{"compound": "conversion of adsorbed MoO2(NH3)Cl to adsorbed MoO2(HCl)(NH2) on Mo/N-terminated β-Mo2N(001)", "method": "rev-vdW-DF2", "remark": "this method missed its lab check; only an estimate, as no saddle converged", "energy barrier for the surface reaction from the adsorbed initial state [eV]": 1.61}
{"compound": "splitting of BH2N(CH3)2* into co-products N(CH3)2* and BH2* on the (321) face of molybdenum", "method": "r2SCAN+rVV10//rev-vdW-DF2", "remark": "the same calculation in rev-vdW-DF2 missed its lab check", "energy barrier for the surface reaction from the adsorbed initial state [eV]": 0.94, "saddle-point energy with respect to the gaseous reactant [eV]": -1.72}
{"compound": "splitting of CH2CH* into co-products CH2* and CH* on the (211) face of iridium", "method": "rev-vdW-DF2", "remark": "this method missed its lab check", "energy barrier for the surface reaction from the adsorbed initial state [eV]": 1.23}
{"compound": "decomposition of surface-bound RuH2(PF3)3 to RuH(PF3)3* and H* on Ru/Si-terminated CsCl-type RuSi (110)", "method": "optB88-vdW//rev-vdW-DF2", "remark": "the same calculation in rev-vdW-DF2 missed its lab check", "energy barrier for the surface reaction from the adsorbed initial state [eV]": 0.41}
{"compound": "N-transfer step from adsorbed NH2N to the Ru(10-15) surface, NH2N* → NH2* + N*", "method": "r2SCAN+rVV10//rev-vdW-DF2", "remark": "the same calculation in rev-vdW-DF2 missed its lab check", "energy barrier for the surface reaction from the adsorbed initial state [eV]": 0.28}
{"compound": "splitting of chemisorbed MoI3 into adsorbed MoI2 and an iodine adatom on Si-terminated MoSi2(112) with the tetragonal structure", "method": "r2SCAN+rVV10//rev-vdW-DF2", "remark": "the same calculation in rev-vdW-DF2 missed its lab check", "energy barrier for the surface reaction from the adsorbed initial state [eV]": 0.00}
{"compound": "reaction CuCl* → Cu* + Cl* on Al-terminated θ-CuAl2(001) precovered with 6.8 CH3 per nm²", "system": "cell cross-section 1.46 nm^2", "method": "rev-vdW-DF2", "remark": "this method missed its lab check on clean surfaces' barriers; the surface itself rearranges; the layer rearranges into a higher form than its reference, and a lower one may exist; an adsorbed state may be short-lived; the saddle has no imaginary mode on a rigid slab", "energy barrier for the surface reaction from the adsorbed initial state [eV]": 0.51}
{"compound": "the reaction Al(C2H5)3F* → Al(C2H5)3* + F* on Al/Rh-terminated RhAl(110)", "method": "optB88-vdW//rev-vdW-DF2", "remark": "the same calculation in rev-vdW-DF2 missed its lab check; a bond is so stretched that an adsorbate may be little more than its pieces", "energy barrier for the surface reaction from the adsorbed initial state [eV]": 0.42}
{"compound": "reaction Si(CH3)3(N(C(CH3)(NCH3))(CH3))* → Me-amd* + Si(CH3)3* on Cu(111)", "system": "Me-amd: N,N'-dimethylacetamidinate", "method": "r2SCAN+rVV10//rev-vdW-DF2", "remark": "the same calculation in rev-vdW-DF2 missed its lab check", "energy barrier for the surface reaction from the adsorbed initial state [eV]": 1.23, "saddle-point energy with respect to the gaseous reactant [eV]": -0.04}
{"compound": "the reaction Ti(cyclo[CCHCHCHCH])(N(CH3)2)3* → Ti(N(CH3)2)3* + cyclo[CCHCHCHCH]* on Si-terminated C49-TiSi2(021) (axes a < c < b)", "method": "r2SCAN+rVV10//rev-vdW-DF2", "remark": "the same calculation in rev-vdW-DF2 missed its lab check", "energy barrier for the surface reaction from the adsorbed initial state [eV]": 0.90}
{"compound": "the reaction cyclo[CCHCH2CHCHCHCHCH]* → cyclo[CCCH2CHCHCHCHCH]* + H* on Si-terminated IrSi(011) (axes b < a < c)", "method": "optB88-vdW//rev-vdW-DF2", "remark": "the same calculation in rev-vdW-DF2 missed its lab check", "energy barrier for the surface reaction from the adsorbed initial state [eV]": 0.82}
{"compound": "splitting of CCHCCHCHCHCO* into co-products CHCHCHCCHC* and CO* on the (111) face of rhodium", "method": "rev-vdW-DF2", "remark": "this method missed its lab check", "energy barrier for the surface reaction from the adsorbed initial state [eV]": 0.75}